First-principles data

We ran HSE06 on r2SCAN geometries on a Zn atom (neighbours O at 1.96, 2.01, 2.16 and 2.20 Å; H at 1.73 Å; nearest metal Ga at 3.09 Å; 1.73 Å from the defect) at an O vacancy holding one H (charge 0; as H on metal; the missing O was bonded to 1 Ga and 2 Zn; nearest metals Ga at 1.7 Å, Zn at 1.8 Å, Zn at 2.2 Å, Zn at 2.6 Å and Ga at 3.2 Å) in In-Ga-Zn oxide (amorphous, 1:3:6 metal atomic ratio) (remark: not checked against measurements; a learned potential made the glass; the isotropic part lacks core polarization; this form is never the stable one in HSE06) and found that its isotropic ⁶⁷Zn hyperfine coupling is 37.9 MHz, its principal ⁶⁷Zn hyperfine value (smallest in size) is 33.2 MHz, its principal ⁶⁷Zn hyperfine value (middle in size) is 34.4 MHz and its principal ⁶⁷Zn hyperfine value (largest in size) is 46.0 MHz.
We ran DFT (r2SCAN) on a Zn atom (neighbours O at 1.89, 1.90, 1.97 and 2.08 Å; nearest metal Ga at 2.80 Å; 2.67 Å from the defect) at interstitial H (charge 0; as H on metal; nearest metals Zn at 1.9 Å, Zn at 2.5 Å, Ga at 2.5 Å, Zn at 2.7 Å and Ga at 3.0 Å) in In-Ga-Zn oxide (amorphous, 1:3:2 metal atomic ratio) (remark: a learned potential made the glass; the structure isn't a minimum in HSE06; the isotropic part lacks core polarization; this form is never the stable one in HSE06) and found that its isotropic ⁶⁷Zn hyperfine coupling is -6.7 MHz, its principal ⁶⁷Zn hyperfine value (smallest in size) is -6.2 MHz, its principal ⁶⁷Zn hyperfine value (middle in size) is -6.3 MHz and its principal ⁶⁷Zn hyperfine value (largest in size) is -7.6 MHz.
We ran LAK on r2SCAN geometries on a Zn atom (neighbours O at 2.00, 2.05, 2.05 and 2.06 Å; nearest metal Zn at 2.59 Å; 2.32 Å from the defect) at an O vacancy (charge +1; the missing O was bonded to 2 In and 2 Zn; nearest metals Zn at 1.8 Å, Zn at 2.3 Å, In at 2.4 Å, In at 2.6 Å and Zn at 2.8 Å) in amorphous In-Zn oxide (In:Zn = 1:3) (remark: not checked against measurements; a learned potential made the glass; it may ionize in a larger cell; the isotropic part lacks core polarization; this form is never the stable one in HSE06) and found that its isotropic ⁶⁷Zn hyperfine coupling is 87.0 MHz, its principal ⁶⁷Zn hyperfine value (smallest in size) is 80.0 MHz, its principal ⁶⁷Zn hyperfine value (middle in size) is 84.0 MHz and its principal ⁶⁷Zn hyperfine value (largest in size) is 99.0 MHz.
We ran LAK on r2SCAN geometries on a Zn atom (neighbours O at 1.93, 1.94, 1.96 and 1.97 Å; nearest metal Zn at 2.78 Å; 4.0 Å from the defect) at an O vacancy (charge +1; the missing O was bonded to 1 Ga and 3 Zn; nearest metals Zn at 2.0 Å, Zn at 2.1 Å, Zn at 2.3 Å, Zn at 3.0 Å and Ga at 3.0 Å) in amorphous oxide of Ga and Zn in the atomic ratio 1:2 (remark: not checked against measurements; a learned potential made the glass; the isotropic part lacks core polarization; this form is never the stable one in HSE06) and found that its isotropic ⁶⁷Zn hyperfine coupling is -9.6 MHz, its principal ⁶⁷Zn hyperfine value (smallest in size) is -9.2 MHz, its principal ⁶⁷Zn hyperfine value (middle in size) is -9.6 MHz and its principal ⁶⁷Zn hyperfine value (largest in size) is -10.1 MHz.
We ran HSE06 on r2SCAN geometries on a Zn atom (neighbours O at 1.97, 2.02, 2.04 and 2.09 Å; H at 1.74 Å; nearest metal In at 2.99 Å; 1.74 Å from the defect) at interstitial H (charge 0; as H on metal; nearest metals Zn at 1.7 Å, Zn at 2.3 Å, Zn at 2.9 Å, Ga at 3.1 Å and In at 3.4 Å) in low-density a-InGaZnO4 model with ρ = 5.24 g·cm⁻³ (remark: a learned potential made the glass; the isotropic part lacks core polarization; this form is never the stable one in HSE06) and found that its isotropic ⁶⁷Zn hyperfine coupling is 5.3 MHz, its principal ⁶⁷Zn hyperfine value (smallest in size) is -0.1 MHz, its principal ⁶⁷Zn hyperfine value (middle in size) is -10.0 MHz and its principal ⁶⁷Zn hyperfine value (largest in size) is 26.1 MHz.
We ran DFT (r2SCAN) on a Zn atom (neighbours O at 1.97, 2.00, 2.10 and 2.18 Å; H at 1.70 Å; nearest metal In at 3.16 Å; 1.7 Å from the defect) at interstitial H (charge 0; as H on metal; nearest metals Zn at 1.7 Å, Zn at 2.0 Å, In at 2.9 Å, In at 3.0 Å and In at 3.2 Å) in amorphous In-Ga-Zn oxide (In:Ga:Zn = 3:1:1) (remark: a learned potential made the glass; the structure isn't a minimum in HSE06; the isotropic part lacks core polarization; this form is never the stable one in HSE06) and found that its isotropic ⁶⁷Zn hyperfine coupling is 16.6 MHz, its principal ⁶⁷Zn hyperfine value (smallest in size) is 1.5 MHz, its principal ⁶⁷Zn hyperfine value (middle in size) is 10.5 MHz and its principal ⁶⁷Zn hyperfine value (largest in size) is 37.9 MHz.
When a Zn atom (neighbours O at 1.87, 1.93 and 2.12 Å; nearest metal In at 2.90 Å; 2.32 Å from the defect) at an O vacancy holding one H (charge 0; as H on metal; the missing O was bonded to 2 In and 2 Zn; nearest metals In at 2.0 Å, Zn at 2.1 Å, In at 2.2 Å, Zn at 2.3 Å and Zn at 3.0 Å) in amorphous oxide of In and Zn in the atomic ratio 1:1 is calculated with LAK on r2SCAN geometries (remark: not checked against measurements; a learned potential made the glass; it may ionize in a larger cell; the isotropic part lacks core polarization; this form is never the stable one in HSE06), the isotropic ⁶⁷Zn hyperfine coupling is 109 MHz, the principal ⁶⁷Zn hyperfine value (smallest in size) is 97.0 MHz, the principal ⁶⁷Zn hyperfine value (middle in size) is 103 MHz and the principal ⁶⁷Zn hyperfine value (largest in size) is 127 MHz.
We ran HSE06 on r2SCAN geometries on a Zn atom (neighbours O at 1.89, 1.93, 2.03, 2.13 and 2.34 Å; nearest metal Ga at 2.86 Å; 4.34 Å from the defect) at interstitial H (charge 0; as H on metal; nearest metals Ga at 1.9 Å, Zn at 2.6 Å, Ga at 2.7 Å, Ga at 2.8 Å and In at 2.9 Å) in amorphous In-Ga-Zn oxide (In:Ga:Zn = 2:1:1) (remark: a learned potential made the glass; the isotropic part lacks core polarization; this form is never the stable one in HSE06) and found that its isotropic ⁶⁷Zn hyperfine coupling is -4.9 MHz, its principal ⁶⁷Zn hyperfine value (smallest in size) is -4.2 MHz, its principal ⁶⁷Zn hyperfine value (middle in size) is -4.8 MHz and its principal ⁶⁷Zn hyperfine value (largest in size) is -5.7 MHz.
When a Zn atom (neighbours O at 1.89, 1.94 and 1.98 Å; nearest metal Zn at 2.72 Å; 1.92 Å from the defect) with the most spin in its sphere at an O vacancy (charge +1; the missing O was bonded to 4 Zn; nearest metals Zn at 1.9 Å, Zn at 1.9 Å, Zn at 2.0 Å, Zn at 2.4 Å and Zn at 3.4 Å) in amorphous oxide of In and Zn in the atomic ratio 1:2 is calculated with LAK on r2SCAN geometries (remark: not checked against measurements; a learned potential made the glass; it may ionize in a larger cell; the isotropic part lacks core polarization; this form is never the stable one in HSE06), the isotropic ⁶⁷Zn hyperfine coupling is 113 MHz, the principal ⁶⁷Zn hyperfine value (smallest in size) is 103 MHz, the principal ⁶⁷Zn hyperfine value (middle in size) is 108 MHz and the principal ⁶⁷Zn hyperfine value (largest in size) is 127 MHz.
When a Zn atom (neighbours O at 1.94, 1.95 and 2.06 Å; nearest metal Zn at 2.71 Å; 1.71 Å from the defect) at an O vacancy (charge +1; the missing O was bonded to 1 In and 2 Zn; nearest metals Zn at 1.6 Å, Zn at 1.7 Å, Zn at 2.7 Å, In at 3.0 Å and In at 3.1 Å) in In-Ga-Zn oxide (amorphous, 1:1:4 metal atomic ratio) is calculated with DFT (r2SCAN) (remark: not checked against measurements; a learned potential made the glass; it may ionize in a larger cell; the isotropic part lacks core polarization; this form is never the stable one in HSE06), the isotropic ⁶⁷Zn hyperfine coupling is 228 MHz, the principal ⁶⁷Zn hyperfine value (smallest in size) is 216 MHz, the principal ⁶⁷Zn hyperfine value (middle in size) is 222 MHz and the principal ⁶⁷Zn hyperfine value (largest in size) is 245 MHz.
When a Zn atom (neighbours O at 1.94, 1.99, 2.02 and 2.02 Å; nearest metal Zn at 2.89 Å; 4.64 Å from the defect) at an O vacancy (charge +1; the missing O was bonded to 2 Ga and 1 Zn; nearest metals Ga at 1.5 Å, Zn at 2.3 Å, Ga at 2.4 Å, Ga at 3.0 Å and Ga at 3.1 Å) in amorphous oxide of Ga and Zn in the atomic ratio 2:1 is calculated with DFT (r2SCAN) (remark: not checked against measurements; a learned potential made the glass; the isotropic part lacks core polarization; this form is never the stable one in HSE06), the isotropic ⁶⁷Zn hyperfine coupling is 12.6 MHz, the principal ⁶⁷Zn hyperfine value (smallest in size) is 11.8 MHz, the principal ⁶⁷Zn hyperfine value (middle in size) is 12.4 MHz and the principal ⁶⁷Zn hyperfine value (largest in size) is 13.6 MHz.
We ran DFT (r2SCAN) on the metal with the most spin at interstitial H (charge 0; with a neutral H atom or a hole on O) in In-Ga-Zn oxide (amorphous, 1:2:1 metal atomic ratio) (remark: a learned potential made the glass; the isotropic part lacks core polarization; such forms are almost never the stable ones; some sites aren't minima in HSE06; some sites ionize in HSE06) and found that its isotropic ⁶⁷Zn hyperfine coupling (mean over 7 sites where that is Zn) is -27.0 MHz, its isotropic ⁶⁷Zn hyperfine coupling (lowest of 7 sites where that is Zn) is -51.0 MHz, its isotropic ⁶⁷Zn hyperfine coupling (highest of 7 sites where that is Zn) is 22.0 MHz and its scatter (1σ) of the isotropic ⁶⁷Zn hyperfine coupling (over 7 sites where that is Zn) is 25 MHz.
When a Zn atom (neighbours O at 1.92, 1.94, 2.11, 2.14 and 2.26 Å; nearest metal Zn at 2.77 Å; 3.85 Å from the defect) at interstitial H (charge 0; as H on metal; nearest metals Zn at 1.7 Å, Zn at 1.7 Å, Ga at 2.7 Å, Zn at 3.1 Å and In at 3.2 Å) in In-Ga-Zn oxide (amorphous, 1:1:2 metal atomic ratio) is calculated with LAK on r2SCAN geometries (remark: a learned potential made the glass; the structure isn't a minimum in HSE06; the isotropic part lacks core polarization; this form is never the stable one in HSE06), the isotropic ⁶⁷Zn hyperfine coupling is -7.7 MHz, the principal ⁶⁷Zn hyperfine value (smallest in size) is -5.4 MHz, the principal ⁶⁷Zn hyperfine value (middle in size) is -7.8 MHz and the principal ⁶⁷Zn hyperfine value (largest in size) is -9.8 MHz.
When a Zn atom (neighbours O at 1.90, 1.93 and 2.00 Å; nearest metal Zn at 2.62 Å; 1.88 Å from the defect) at an O vacancy holding one H (charge 0; as H on metal; the missing O was bonded to 4 Zn; nearest metals Zn at 1.9 Å, Zn at 1.9 Å, Zn at 1.9 Å, Zn at 2.7 Å and Zn at 2.9 Å) in amorphous Ga-Zn oxide (Ga:Zn = 1:5) is calculated with LAK on r2SCAN geometries (remark: not checked against measurements; a learned potential made the glass; it may ionize in a larger cell; the isotropic part lacks core polarization; this form is never the stable one in HSE06), the isotropic ⁶⁷Zn hyperfine coupling is 220 MHz, the principal ⁶⁷Zn hyperfine value (smallest in size) is 207 MHz, the principal ⁶⁷Zn hyperfine value (middle in size) is 210 MHz and the principal ⁶⁷Zn hyperfine value (largest in size) is 242 MHz.
We ran HSE06 on r2SCAN geometries on a Zn atom (neighbours O at 1.93, 1.93, 2.03 and 2.04 Å; nearest metal Zn at 2.82 Å; 4.08 Å from the defect) at an O vacancy holding two H (charge +1; as two H on metals; the missing O was bonded to 4 Zn; nearest metals Zn at 1.8 Å, Zn at 1.9 Å, Zn at 2.3 Å, Zn at 2.4 Å and Zn at 3.1 Å) in amorphous oxide of In and Zn in the atomic ratio 1:5 (remark: a learned potential made the glass; the structure isn't a minimum in HSE06; the isotropic part lacks core polarization; this form is never the stable one in HSE06) and found that its isotropic ⁶⁷Zn hyperfine coupling is -10.3 MHz, its principal ⁶⁷Zn hyperfine value (smallest in size) is -6.1 MHz, its principal ⁶⁷Zn hyperfine value (middle in size) is -12.1 MHz and its principal ⁶⁷Zn hyperfine value (largest in size) is -12.7 MHz.
We ran DFT (r2SCAN) on a Zn atom (neighbours O at 1.91, 1.97 and 2.00 Å; nearest metal Zn at 2.86 Å; 2.16 Å from the defect) at an O vacancy (charge +1; the missing O was bonded to 1 In, 1 Ga and 2 Zn; nearest metals Ga at 1.8 Å, Zn at 2.2 Å, Zn at 2.3 Å, In at 2.5 Å and Zn at 3.5 Å) in In-Ga-Zn oxide (amorphous, 2:1:3 metal atomic ratio) (remark: not checked against measurements; a learned potential made the glass; the isotropic part lacks core polarization; this form is never the stable one in HSE06) and found that its isotropic ⁶⁷Zn hyperfine coupling is 25.3 MHz, its principal ⁶⁷Zn hyperfine value (smallest in size) is 21.9 MHz, its principal ⁶⁷Zn hyperfine value (middle in size) is 23.0 MHz and its principal ⁶⁷Zn hyperfine value (largest in size) is 30.9 MHz.